First-principles data

At the r2SCAN level, Cs<sub>4</sub>Sr(O<sub>2</sub>)<sub>3</sub> [P-6m2] shows a volume per atom of 28.1 Å^3/atom.
According to PBEsol+U+V, K<sub>3</sub>NaFeCl<sub>6</sub> [P2<sub>1</sub>/m] (element: Fe) has a mean Hubbard parameter U from linear-response calculations of 5.36 eV, an average intersite interaction V with the ligands from linear-response theory of -0.03 eV and a d-orbital contribution to the valence band maximum from PBEsol+U+V of 0.0 %.
At the r²SCAN+rVV10 level, Li<sub>4</sub>MnO<sub>4</sub>F [I-4] shows a calculated band-gap energy of 1.99 eV.
At the r2SCAN level, ε-FeO(OH) shows a formation energy of -1.44 eV atom⁻¹. Experiment gives Fe2O3(H2O) (phase not stated) a formation enthalpy of -267.2 kcal/mol (298 K).
According to r2SCAN, Cu<sub>5</sub>BSe<sub>4</sub> [I-42m] has a calculated density of 6.47 g cm⁻³, an E<sub>compound</sub> − E<sub>competing</sub> phases of 164 meV/atom and an E<sub>coh</sub> of 3.61 eV atom⁻¹.
At the PBEsol+DMFT at 600 K level, AgMnTiI<sub>6</sub> [P312] (double counting: following, kelvin: 600) shows a relative spectral weight of the magnetic ions at the poorer edge of that gap of 84 %.
At the PBE level, Hg<sub>2</sub>CdO<sub>2</sub>(SO<sub>4</sub>) [P-1] shows a net spin moment of 0.00 μ_B/atom.
At the r²SCAN+rVV10 level, AcPtBi [R3m] shows a volume per atom of 30.1 Å^3/atom.
According to rev-vdW-DF2, POI<sub>2</sub>Br [P-1] has a calculated band-gap energy of 2.01 eV.
At the r2SCAN level, Y4Cu4O9 [R3m] shows a formation energy of -2.49 eV atom⁻¹.
At the r2SCAN level, LiBe<sub>5</sub>H<sub>11</sub> [P2<sub>1</sub>/c] shows a calculated band-gap energy of 4.66 eV.
According to PBE, Ho<sub>3</sub>NbO<sub>7</sub> [Cm] has a calculated density of 7.88 g cm⁻³ and an E<sub>compound</sub> − E<sub>competing</sub> phases of 33 meV/atom.